Computed values

With r2SCAN+U, we obtain for O4SbV (I41md) a rigidity modulus of 109 GPa and an elastic modulus (E) of 281 GPa.